Simulation summary

rhombohedral intermetallic Y2RuNi3 (space group R-3m) by DFT-PBEsol => near-Fermi-level density of states (DOS, window half-width ≈ 0.2 eV) 0.866 states/eV per atom, VRH shear modulus G 51.77 GPa, Young's modulus (Voigt–Reuss–Hill average) 138.9 GPa, elastic stiffness c11 214.7 GPa, elastic stiffness c12 112.0 GPa, elastic stiffness c13 106.0 GPa
tetragonal intermetallic CoInSn4 (space group P4/mmm) by HSEsol => near-Fermi-level density of states (DOS, window half-width ≈ 0.2 eV) 0.587 states/eV per atom
monoclinic Ba2N2Br (space group C2/c), -2.4% axial strain in the [100] direction by DFT-PBEsol => near-Fermi-level density of states (DOS, window half-width ≈ 0.2 eV) 0.433 states/eV per atom, strain energy 1.818 meV/atom, uniaxial stress (tension positive) -1.076 GPa
monoclinic Y4GaPS2 (space group P2/m) by rev-vdW-DF2 => near-Fermi-level density of states (DOS, window half-width ≈ 0.2 eV) 0.277 states/eV per atom
tetragonal intermetallic TiPt6Pd (space group P4/mmm), biaxial ε_∥ = -1%, (001) plane by LAK => near-Fermi-level density of states (DOS, window half-width ≈ 0.2 eV) 0.830 states/eV per atom
Pt4CuAl3 (space group P4/mmm) by DFT (LDA) => near-Fermi-level density of states (DOS, window half-width ≈ 0.2 eV) 0.266 states/eV per atom
tetragonal vanadium(II) oxide (space group P4/nmm) by LDA (VWN) => near-Fermi-level density of states (DOS, window half-width ≈ 0.2 eV) 0.737 states/eV per atom, Fermi-surface average of v_F 3.531 10⁵ m/s
monoclinic ordered Zr0.5Ti0.5Se2 (space group P2/m) by rVV10 => near-Fermi-level density of states (DOS, window half-width ≈ 0.2 eV) 0.211 states/eV per atom